{"compound": "Ni2CuAl", "space_group": "No. 139", "method": "PBEsol", "bulk modulus B_0 [GPa]": 188}
{"compound": "MoFe5", "space_group": "No. 12", "method": "PBEsol", "bulk modulus B_0 [GPa]": 225}
{"compound": "ScAlN2", "space_group": "No. 129", "method": "PBEsol", "bulk modulus B_0 [GPa]": 224}
{"compound": "MgAu2ZnAl", "space_group": "No. 156", "method": "PBEsol", "bulk modulus B_0 [GPa]": 100}
{"compound": "Cu3PS4", "space_group": "No. 215", "method": "PBEsol", "bulk modulus B_0 [GPa]": 94}
{"compound": "ScZrSnC", "space_group": "No. 164", "method": "PBEsol", "bulk modulus B_0 [GPa]": 118}
{"compound": "AgAlSeS", "space_group": "Cc", "method": "MACE-MPA-0 (machine-learned potential)", "bulk modulus B_0 [GPa]": 54}
{"compound": "In4GaN5", "space_group": "No. 82", "method": "PBEsol", "bulk modulus B_0 [GPa]": 144}
{"compound": "Mg2HfPt3", "space_group": "P4/mmm", "method": "PBEsol", "bulk modulus B_0 [GPa]": 150}
{"compound": "Cd4BeTe5", "space_group": "No. 44", "method": "PET-MAD-S 1.6 (machine-learned potential)", "bulk modulus B_0 [GPa]": 40}
{"compound": "MgNi2Ga", "space_group": "No. 123", "method": "PBEsol", "bulk modulus B_0 [GPa]": 121}
{"compound": "Mg2In3", "space_group": "No. 166", "method": "PET-OMat-S (machine-learned potential)", "bulk modulus B_0 [GPa]": 37}